## monoclinic HfO2 [P21/c], (010) surface, 7.8 Å film
DFT-HSE06 results
CBM depth below vacuum: 1.7 eV
measured: HfO2 (phase not stated): electron affinity = 2.7 eV

## AlInPAs [R3m], Zn on the In site, substitution level 1/7
PBEsol+D3(BJ) results
remark: doubtful: it includes the strain energy of another functional's geometry
energy of substitution: 0.5 eV

## Ge6Si5C [P3m1], neutral Si vacancy (site 5 of 5), 36-atom cell, from the pure elements
PET-OMAD-S (machine-learned potential) results
E$_{form}$: 2.9 eV

## CuBe$_3$ [C2/m], neutral Be vacancy (site 2 of 3), calculated in a cell of 24 atoms
PBE+D3(BJ) results
DOS within ~0.4 eV of E$_F$: 0.164 states/eV per atom